- Y2Hf2O7 in C2/m: MACE-MPA-0 (machine-learned potential) volume 16.6 Å³/atom